Task: estimate the transition-state theory on optB88-vdW//r²SCAN+rVV10 result for the reaction C2F3O2* + H* → CF3COOH at a full inhibitor layer of CF3COOH (bound by CF3COOH + OH* → C2O2F3* + H2O; 3.4 per nm²) on amorphous SiO₂ surface with an OH density of 4.1 nm⁻² (surface cell area 1.45 nm²) (remark: r2SCAN+rVV10 missed its lab check on layers' densities and losses; one patch of a glass that a learned potential made; the adsorbed product is no minimum; the slab has a lower form).
Answer: Arrhenius activation energy for product desorption into the gas phase at 250 °C 0.66 eV and log10(k_des/s⁻¹) of the gaseous product at 250 °C 10.8